Simulation summary

Compound	System	Method	Remark	Minimum nonbonded Cl(ads)···Ti(surf) distance [Å]	Largest Si-Cl bond length change, adsorbed minus free molecule [Å]
SiCl4 on O-terminated TiN(111), with a full O layer occupying the next N layer's sites	not dissociated, surface concentration 1.08E14 cm-2	r2SCAN+rVV10	an idealized termination	3.85	0.001